Zr₅S₂Se₆Te₂ (space group P3m1, no. 156) by rVV10 → volume 26.5 Å³ per atom
B5N3PAs (space group Imm2) by revTPSS → electron effective mass 0.29 electron masses
Mg2CdZnO4 (space group P4mm), -4.5% biaxial strain in the (001) plane, other dimensions held by PBEsol → computed band gap 0.40 eV
LaIrAl₆ (space group P4/mmm, no. 123) by SG4 → formation energy -0.51 eV per atom
Au₂CdPbS₂Se₂ (space group Fmm2, no. 42) by AM05 → density of states within about 0.2 eV of the Fermi level 0.457 states/eV per atom
MgMnCo₄Au₂N₂ (space group I4/mmm, no. 139) by PBEsol → volume 11.4 Å³ per atom
TaIrCoNi (space group I-4m2) by PBEsol → longitudinal speed of sound in a polycrystal 5.175 km/s, transverse speed of sound in a polycrystal 2.636 km/s, elastic Debye temperature 374.2 K
RhPt5 (space group P2/m) by PET-OMAD-S (machine-learned potential) → volume 14.7 Å³ per atom
MoCo (space group P4/mmm, no. 123), +2% biaxial (001) strain at constant perpendicular cell length by PBEsol → computed band gap 0.00 eV
CdZn₆Te₇ (space group R3m, no. 160) by PBEsol → elastic constant C13 28.99 GPa, elastic constant C33 90.38 GPa, elastic constant C44 19.15 GPa, Poisson's ratio (Hill average) 0.303, longitudinal speed of sound in a polycrystal 3.677 km/s, transverse speed of sound in a polycrystal 1.956 km/s
1T-VSe2 (space group P-3m1), -0.8% biaxial strain in the (0001) plane by PBEsol → magnetic moment 0.16 μB per atom
Pt (platinum) (space group P6₃/mmc, no. 194) by rSCAN → density of states within about 0.2 eV of the Fermi level 1.657 states/eV per atom, mean Fermi velocity 3.576 10⁵ m/s